With hybrid DFT (HSE06), we obtain for an O vacancy with added H near the interface of amorphous Al2O3 on amorphous InGa3Zn2O8 (0.3 Å into the amorphous InGa3Zn2O8 from interface 1) (remark: one site in one model; one charge is only metastable; the glass itself may hold the carrier; the passivant doesn't stay bonded at the defect; includes a wider rearrangement of the stack; its depth differs with its charge; this method missed its lab check) an E(+3/+1) − E_V, with E_V of amorphous InGa3Zn2O8 of 3.01 eV. Calculations on the reaction Ru(chd)(CO)* → Ru(chd)* + CO* on Ru(10-11) (chd: 1,3-cyclohexadiene) with RPBE//rev-vdW-DF2 (remark: the barrier may be far too high, as the path may not begin at the reactant's lowest pose) yield a forward barrier E_a,fwd, referenced to the adsorbed reactant of 0.17 eV. Calculations on an H on metal at an O vacancy holding one H (charge +1) in amorphous In-Zn oxide (In:Zn = 1:5) with HSE06 on r²SCAN geometries (remark: such values missed their lab check, which had only other elements; a learned potential made the glass; some sites include a lasting rearrangement of the glass) yield an absolute ²H quadrupole coupling constant C_Q, averaged over 6 sites of 0.053 MHz, a ²H nuclear quadrupole coupling constant C_Q (absolute value, minimum over 6 sites) of 0.045 MHz, a largest absolute ²H quadrupole coupling constant C_Q among 6 sites of 0.062 MHz and a standard deviation (1σ) of the magnitude of the ²H quadrupolar coupling constant C_Q over 6 sites of 0.007 MHz. Calculations on the N_O defect in a-In-Ga-Zn-O with a cation ratio of In:Ga:Zn = 2:3:1 (oxygen position formerly bound to one gallium (1.87 Å) and two indium atoms (2.12, 2.14 Å)) with hybrid DFT (HSE06) (remark: a learned potential made the glass; not checked against measurements, and a related check on crystals missed; one site in one model) yield an ε(+1/-1) − E_v of 1.97 eV. Calculations on gas-phase negative ion formation via e⁻ + MoS3 → MoS2⁻ + S with B2GP-PLYP-D3(BJ)//ωB97X-D3(BJ) (remark: not checked against measurements) yield a thermochemical threshold E_th(0 K) of 2.41 eV. Calculations on an O atom (bonded to 2 In, 1 Ga and 1 Zn; to 1 In, 1 Ga and 1 Zn without the defect; 2.81 Å from the defect) at interstitial H (charge -1; as H on metal; nearest metals In at 1.8 Å, In at 2.8 Å, Zn at 3.1 Å, Ga at 3.1 Å and Zn at 3.3 Å) in a-InGaZnO4 obtained at a quenching rate of 270 K ps⁻¹ with LAK on r²SCAN geometries (remark: such values missed their lab check; a learned potential made the glass; usually not the lowest form at this charge) yield a ¹⁷O C_Q of 2.37 MHz. Calculations on gaseous AlMe2(GeH3) (name: (germyl)dimethylaluminium) with binary-encounter-Bethe (BEB) theory on Hartree-Fock orbitals with an ωB97M-V threshold (remark: not checked against measurements) yield an electron-impact ionisation rate coefficient for Maxwellian electrons at kT = 2 eV of 4.7e-16 m³/s, an electron-impact ionisation rate coefficient for Maxwellian electrons at kT = 3 eV of 3.6e-15 m³/s, an electron-impact ionisation rate coefficient for Maxwellian electrons at kT = 5 eV of 2.2e-14 m³/s and an electron-impact ionisation rate coefficient for Maxwellian electrons at kT = 10 eV of 1.1e-13 m³/s. Calculations on Si2Cl6 adsorbed on a full inhibitor layer of (dimethylamino)trimethylsilane (bound by SiMe3(NMe2) + H* → SiC3H9* + C2H7N; 2.8 per nm²) on amorphous SiO2 surface with an OH density of 4.1 nm⁻² (1.45 nm² surface unit cell, gas-phase pressure of 10 Pa) with transition-state theory on r²SCAN+rVV10 (remark: not checked against measurements; one patch of a glass that a learned potential made; the slab has a lower form; with estimated vibrations) yield a log10 of the equilibrium fractional coverage by the intact molecule at 400 °C, ignoring reactions of -10.1.